{"formula": "BaH5O3Cl", "sg": "P4/nmm", "case": "Y substitutional on Ba (Y_Ba), 1/4 substitution", "xc": "vdW-DF2", "remark": "doubtful: it includes the strain energy of another functional's geometry", "substitutional energy [eV]": 2.93}
{"formula": "Cd2MgCl6", "case": "neutral Cl-site vacancy (V_Cl) (next to 1 Cd and 2 Mg) in a sheet, 27-atom supercell, referenced to the pure elements", "xc": "r²SCAN", "formation energy [eV]": 3.93}
{"formula": "Ti2Zn5Si", "sg": "Pbam", "xc": "MACE-MPA-0 (machine-learned potential)", "bulk modulus B0 [GPa]": 122}
{"formula": "Cs2Rb4Au6Sb3As", "sg": "Pm", "xc": "PET-MAD-S 1.6 (machine-learned potential)", "bulk modulus B0 [GPa]": 20}
{"formula": "RhScLaSi2", "sg": "I-4m2", "xc": "GGA-PBEsol", "mean density of states in a window of roughly ±0.4 eV centred on EF [states/eV per atom]": 0.429}
{"formula": "CuAg2SbSe4", "sg": "I-42m", "case": "Li substitutional on Ag (Li_Ag), 1/8 substitution", "xc": "GGA-PBEsol", "substitutional energy [eV]": -1.76}
{"formula": "Al7Ag2LaCa2", "sg": "R-3m", "xc": "r²SCAN", "density [g/cc]": 4.217, "average nearest-neighbor distance [Å]": 2.852, "lattice parameter a [Å]": 5.632, "lattice constant c [Å]": 26.82, "mean Ca–neighbor distance (16 nearest neighbors) [Å]": 3.354, "mean La–neighbor distance (16 nearest neighbors) [Å]": 3.458}
{"formula": "Rh2CaSi2", "sg": "I4/mmm", "case": "Al substitutional on Si (Al_Si), 1/10 substitution", "xc": "r²SCAN", "substitutional energy [eV]": 0.50}